formula  symmetry  case  functional  E_vac − EF [eV]
WPt5Cu4  P4/mmm  (110) surface, 7.8 Å film  HSE06 hybrid DFT  5.03
La3Pt2Cu4  -  (001) thin film, film thickness ca. 8 Å, Miller–Bravais indices {10-11} in the hexagonal parent, Ag substitution at the outermost Cu positions  MVS  3.34
Ti3Cu2  No. 139  (110) slab, thickness t = 6.5 Å  HISS  4.50
Pd2AsTe  No. 14  (010) slab, thickness t = 16.1 Å  MS-PBEl  4.88
Ti2MoMn3  -  (110) film, about 8 Å thick, with Co for the outermost Mn  r2SCAN meta-GGA  4.47
PdAg3  -  (100) thin film, film thickness ca. 12 Å, {0001} surface in the underlying hexagonal setting  r2SCAN meta-GGA  4.57
Ta2VMo3  No. 123  (101) slab, thickness t = 11.9 Å  r2SCAN meta-GGA  3.74
Zr8Cu  No. 139  (001) slab, thickness t = 4.2 Å  DFT (PBEsol)  3.76